1. Bi3IrS6 (space group P21/m, no. 11): DFT-HSE06 computed band-gap energy 1.39 eV
2. CaLa2Mg (space group Immm, no. 71): DFT-r2SCAN average partial charge on calcium by Bader partitioning 1.20 e, average partial charge on lanthanum by Bader partitioning -0.14 e, average partial charge on magnesium by Bader partitioning -0.91 e
3. Ca2(SO4)2·H2O (space group C2, no. 5): DFT-r2SCAN electron density-of-states effective mass 0.58 m_e, conduction-band effective DOS at room temperature 1.1e+19 per cm³, energy separation to the next conduction band 0.95 eV, hole effective mass 28 m_e, DOS effective mass m*_DOS (holes) 17 m_e, effective density of states in the valence band at room temperature 1.8e+21 per cm³
4. La3CrTi3O12 (space group P1): r2SCAN+U Ti 3d electron count per atom (filled states) 1.9, DOS-weighted average of E − E_VBM over occupied Ti 3d states -3.97 eV, O 2p electron count per atom (filled states) 4.9, DOS-weighted average of E − E_VBM over occupied O 2p states -2.96 eV
5. Sc2TiRu3 (space group P4/mmm, no. 123): DFT-r2SCAN real permittivity ε′ at 633 nm 8.9, imaginary part of the dielectric function at 633 nm 21
6. CH8BeF4LiNO (space group P21/c, no. 14): r2SCAN+rVV10 principal component of the electric field gradient at the lithium site -0.066 ×10²¹ V/m², Li-site field-gradient asymmetry parameter 0.51, magnitude of e²qQ/h at the Li site 0.064 MHz, highest ν_NQR(Li) 0.034 MHz, principal component of the electric field gradient at the beryllium site -0.119 ×10²¹ V/m², Be-site field-gradient asymmetry parameter 0.75
7. Mg3P2 (space group P-3m1): r2SCAN+SOC valence-band spin-splitting energy 0.00 meV, spin-splitting coefficient α_VB 0.00 eV Å, CB spin splitting 0.00 meV, conduction band spin splitting parameter α_c 0.00 eV Å
8. CoNi5Pt2 (space group I4/mmm, no. 139): DFT-r2SCAN Co 3d electron count per atom (filled states) 7.6, occupied Co 3d band center relative to the Fermi level -3.25 eV, Ni 3d electron count per atom (filled states) 8.8, occupied Ni 3d band center relative to the Fermi level -2.17 eV, Pt 5d electron count per atom (filled states) 9.0, occupied Pt 5d band center relative to the Fermi level -3.74 eV